Computed values

| compound | space group | case | theory | remark | formation enthalpy [eV] |
|---|---|---|---|---|---|
| Fe$_2$Si$_3$ | P$\bar{3}$m1 | neutral vacancy on the Si sublattice (11-fold site), Si-rich limit, 30-atom supercell | mBEEF | doubtful: it includes the strain energy of another functional's geometry | 2.76 |